According to LAK on r2SCAN geometries, a Ga atom (bonded to 4 O and 1 H; to 4 O without the defect; 1.79 Å from the defect) at interstitial H (charge -1; as H on metal; nearest metals Ga at 1.6 Å, Ga at 1.8 Å, Ga at 2.6 Å, Zn at 2.7 Å and Zn at 3.4 Å) in InGaZnO₄ (amorphous, low density, 5.24 g/cm³) (remark: such values missed their lab check; a learned potential made the glass; usually not the lowest form at this charge) has a ⁷¹Ga C_Q of 11.6 MHz.